Task: estimate the DFT (PBEsol) result for the (100) surface of Si5C2Ge3 (space group Imm2) (7.0 Å film).
Answer: surface energy 1.11 J/m2

Q: What does DFT (PBE) give for the (010) surface of Sr2HfO4 (space group Pbam) (10.3 Å film)?
A: The surface energy is 1.09 J/m2.

Q: What does RPBE give for the fcc Cu (111) surface (8.4 Å film) (remark: doubtful: it includes the strain energy of another functional's geometry)?
A: The surface energy is 1.08 J/m2.
Measurements on Cu (Fm-3m) find a mean surface energy of 1.67 J/m² (near melting point).

Q: What does WC give for the (11-20) surface of GaVC2 (space group P63mc) (8.2 Å film) (remark: doubtful: it includes the strain energy of another functional's geometry)?
A: The surface energy is 2.06 J/m2.

Task: estimate the PBE+D3(BJ) result for the Ga2CS (11-20) surface (space group R3m, no. 160) (7.0 Å film) (remark: doubtful: it includes the strain energy of another functional's geometry).
Answer: surface energy 1.20 J/m2

Task: estimate the DFT (PBE) result for the YNi2Si2 (100) surface (space group I4/mmm, no. 139) (7.8 Å film) (remark: doubtful: it includes the strain energy of another functional's geometry).
Answer: surface energy 1.82 J/m2

Task: estimate the DFT (PBEsol) result for the (110) surface of rock-salt ZrN (space group Fm-3m) (9.7 Å film) (remark: doubtful: it includes the strain energy of another functional's geometry).
Answer: surface energy 2.80 J/m2

Task: estimate the PET-OMat-S (machine-learned potential) result for the ordered BiTe0.5Se0.5 (11-20) surface (space group R-3m, no. 166) (7.0 Å film).
Answer: surface energy 0.26 J/m2

Q: What does PET-MAD-S 1.6 (machine-learned potential) give for the ordered Si1.5Ge0.5C (100) surface (space group I-4m2, no. 119) (8.1 Å film)?
A: The surface energy is 1.52 J/m2.

Q: What does BLYP give for the BaSi (100) surface (space group Cmcm, no. 63) (9.9 Å film) (remark: doubtful: it includes the strain energy of another functional's geometry)?
A: The surface energy is 0.76 J/m2.

Task: estimate the DFT (PBEsol) result for the (110) surface of zinc-blende GaN (space group F-43m) (11.1 Å film).
Answer: surface energy 1.95 J/m2

Task: estimate the DFT (PBEsol) result for the (0001) surface of C40 NbSi2 (space group P6222) (6.6 Å film).
Answer: surface energy 2.51 J/m2